First-principles data

At the DFT (r2SCAN) level, fcc Ir symmetric tilt Σ5 (310)/[001] GB with In solute (substituting on the most open Ir site, one solute atom per 0.94 nm²) (remark: this method missed its lab check) shows an E_seg relative to a substitutional site in bulk Ir (negative if bound) of -1.15 eV.